Simulation summary

HSE predicts that the vacancy-Mg pair (VAl–MgAl) in 2H-aluminum nitride (charge 0, spin 1, about Cs symmetry, nucleus: N with 3 Al at 1.89 to 1.90 Å, with the most spin) (remark: the ground state is unsure; may be spin-contaminated) has a net p spin on the atom (in its PAW sphere) of 0.527 electrons.

HSE predicts that the Y-Y pair (YAl–YAl) in alpha-alumina (R-3c) (charge -1, spin 1/2, about C1 symmetry, nucleus: O with 3 Al at 1.81 to 2.04 Å and 1 Y at 2.26 Å, 3.09 Å from the atom with the most spin) has a net p spin on the atom (in its PAW sphere) of 0.013 electrons.

HSE predicts that F on O's site next to Sn on Hf's site in monoclinic HfO2 (P21/c) (charge 0, spin 1/2, on the O site with 3 Hf at a mean 2.08 Å, about C1 symmetry, nucleus: O with 3 Hf at 2.13 to 2.21 Å and 1 Sn at 2.21 Å, 2.21 Å from the atom with the most spin) (remark: this charge is never the stable one) has a net p spin on the atom (in its PAW sphere) of 0.063 electrons.